First-principles data

tetragonal InGdTl$_2$Te$_4$ in I$\bar{4}$2m, No. 121; r2SCAN+rVV10; calculated minimum direct band gap: 1.16 eV
cubic CaLiH$_3$ in Pm$\bar{3}$m, No. 221; HSE06 hybrid DFT; calculated minimum direct band gap: 3.57 eV